interstitial O near the a-HfO2/a-InGa3Zn2O8 interface (0.0 Å into the amorphous HfO2 from interface 2, bonded to 2 O at charge +2, bonded to 2 Hf + 1 In + 1 Zn at charge -2) was studied in TASK (remark: one site in one model; the defect moves or rebonds away from this site; its depth differs with its charge; the same calculation in HSE06 missed its lab check), where its effective electron correlation energy, U_eff, of the defect in charge state +1 equals 0.65 eV.